DFT results

r²SCAN predicts that orthorhombic VRhGe [Pnma, no. 62] has an atomic volume of 14.6 Å³ per atom.

r2SCAN+rVV10 predicts that HfGeF8 [Pbcm] has an atomic volume of 11.6 Å³ per atom.